DFT results

When Mn on In's site in bixbyite In2O3 (Ia-3) (charge +1, spin 3/2, on the In site with 6 O at a mean 2.18 Å, about S6 symmetry) is calculated with PBEsol on HSE06 geometries, the N↑ − N↓ summed over all In atoms is 0.06 electrons, the N↑ − N↓ summed over all Mn atoms is 2.84 electrons and the N↑ − N↓ summed over all O atoms is 0.11 electrons.